Computed values

According to PBE, Sb substituting for Sn in SnGe (R-3m) (1 in 14) has a DOS near E_F (about ±0.4 eV) of 0.193 states/eV per atom. According to LDA, an isolated sheet of CaI6Mg2 (C2/m) (2 layers) has an ionisation energy of 6.80 eV. At the PBEsol+D3(BJ) level, tetragonal magnesium dihydride(001) (18.0 Å film) (remark: doubtful: it includes the strain energy of another functional's geometry) shows a surface energy γ of 1.02 J m⁻². At the mBJ level, Ge3Si3N8 (P-6) shows a calculated width of the largest electronic gap close to E_F of 4.466 eV and a calculated E_gap (HOMO-LUMO) of 4.466 eV. According to MACE-MPA-0 (machine-learned potential), Bi substituting for As in thortveitite-type Mg2As2O7 (C2/m) (1 in 6) has a ΔE_sub of 2.74 eV. At the r²SCAN level, N2VW(100) (Imm2) (5.7 Å film) shows a DOS near E_F (about ±0.2 eV) of 0.647 states/eV per atom. At the r2SCAN+rVV10 level, an isolated sheet of 3R-molybdenum(IV) selenide (1 layer) (remark: doubtful: it includes the strain energy of another functional's geometry) shows a formation enthalpy of -0.68 eV per atom. At the PBEsol level, BaNb2O15Sr4Ta2 (P3m1) (remark: doubtful: the cell and its end members may not have kept one structure) shows an enthalpy of mixing ΔH_mix from the P-3m1 end members Ba5Ta2Nb2O15 and Sr5Ta2Nb2O15 of -1.111 meV atom⁻¹.